Computed values

We ran DFT (LDA) on Pb3GeSe4 [P4/mmm] (remark: doubtful: it includes the strain energy of another functional's geometry) and found that its E_form is -0.4 eV per atom.
We ran r²SCAN+rVV10 on TaW2MoSe8 [Pmm2] and found that its E_form is -0.7 eV per atom.
We ran DFT-PBE on PbMgSeTe [R3m] (remark: doubtful: it includes the strain energy of another functional's geometry) and found that its E_form is -0.7 eV per atom.
We ran DFT-PBE on TlMgLaMoO6 [F-43m] and found that its E_form is -2.2 eV per atom.
We ran DFT-PBE on ScTaInC [P63mc] (remark: doubtful: it includes the strain energy of another functional's geometry) and found that its E_form is -0.6 eV per atom.
We ran DFT-PBE on Cd5Zn5S2Se8 [Cm] and found that its E_form is -0.7 eV per atom.
We ran PBE+D3(BJ) on rock salt cadmium(II) oxide and found that its E_form is -1.1 eV per atom. In the lab, it shows a formation enthalpy of -61.7 kcal/mol (monteponite, 298 K).
We ran TPSS on Ag2NiSn [Pmmn] (remark: doubtful: it includes the strain energy of another functional's geometry) and found that its E_form is 0.0 eV per atom.